Computed values

Within PET-OMat-S (machine-learned potential), LaCuSb (P63/mmc) is found to have a lowest Γ-point phonon frequency excluding acoustic modes (imaginary reported as negative) of 21.76 1/cm.

Within vdW-DF-cx, Ga2Cu2ScY (P-3m1) (under 3 GPa) is found to have a mean density of states in a window of roughly ±0.2 eV centred on E_F of 0.512 states/eV per atom.

W2IrPt (P4/mmm) was studied in PBEsol, where its incompressibility equals 343 GPa.

Within r2SCAN+rVV10, AlLi8 (I4/mmm) (remark: doubtful) is found to have a mean density of states in a window of roughly ±0.2 eV centred on E_F of 0.375 states/eV per atom.

Within HSE06, Zn2AgAu2La (P-3m1) is found to have a mean density of states in a window of roughly ±0.2 eV centred on E_F of 0.471 states/eV per atom.

ordered Cd0.875Hg0.125Te (P3m1) was studied in PBEsol, where its mean atomic volume equals 34.2 A^3/atom.

Ru2YP2 (I4/mmm) (+3.38% [100]/[001] shear strain) was studied in HSE06 (remark: without LO-TO splitting), where its highest optical phonon frequency at Γ equals 436 1/cm.

Within r2SCAN, PbSnZnBeAs4 (I-4) is found to have a mean atomic volume of 24.3 A^3/atom.

Within HSE12, HgCu2Zr (Fm-3m) (constrained to the ZrCu2Zn lattice) is found to have a lowest Γ-point phonon frequency excluding acoustic modes (imaginary reported as negative) of 151.0 1/cm.

TiZr4TaN6 (P4mm) was studied in optB88-vdW, where its mean density of states in a window of roughly ±0.4 eV centred on E_F equals 0.376 states/eV per atom.

Within r2SCAN, HgAg2GeSe3Te (Cm) (under 4 GPa) is found to have a computed band gap of 0.15 eV.

iodyl fluoride (Cc) was studied in PET-OMat-S+D3(BJ) (machine-learned potential) (remark: without LO-TO splitting), where its highest optical phonon frequency at Γ equals 853 1/cm.

Within r2SCAN, Ba4SbBr5 (Immm) is found to have an effective mass of electrons of 0.47 m0.

omega-phase titanium (uniaxial strain ∥ [0001]: +1.5%) was studied in LDA (remark: without LO-TO splitting), where its highest optical phonon frequency at Γ equals 215 1/cm.

Within HISS, titanium orthosilicate (I4_1md) is found to have an effective mass of electrons of 2.16 m0.

Within PBEsol, InMgCa (P4/nmm) is found to have a mean atomic volume of 27.1 A^3/atom.

Al3B2P5 (R3m) was studied in HSE06, where its computed direct band gap equals 2.200 eV and its hole effective mass (harmonic mean over directions) equals 0.344 m0.

TlNaSeTe (I2_12_12_1) (constrained to the NaInSeTe lattice) was studied in rev-vdW-DF2, where its computed band gap equals 0.63 eV.

Within PBEsol, Sn3NiHf2 (R-3m) is found to have a lowest Γ-point phonon frequency excluding acoustic modes (imaginary reported as negative) of -54.18 1/cm.

Within PET-OMat-S (machine-learned potential), Hg3Se2Te (P3m1) is found to have a VRH shear modulus G of 13.82 GPa, an E_Hill of 36.91 GPa, a single-crystal elastic constant C11 of 60.61 GPa, a single-crystal elastic constant C12 of 26.96 GPa, a single-crystal elastic constant C13 of 23.84 GPa and a single-crystal elastic constant C33 of 65.40 GPa.

Al3InSc2N6 (Pm) was studied in PBEsol, where its mean atomic volume equals 10.0 A^3/atom.

Within PET-MAD-S 1.6+D3(BJ) (machine-learned potential), Li7TaO6 (R3) is found to have a mean atomic volume of 9.0 A^3/atom.

Within PBEsol+D3(BJ), Mg5S2SeTe2 (Cm) is found to have a mean atomic volume of 26.7 A^3/atom.

Within HLE17, strontium hexafluoroplumbate (Fm-3m) (remark: doubtful) is found to have a hole effective mass (harmonic mean over directions) of 8.036 m0.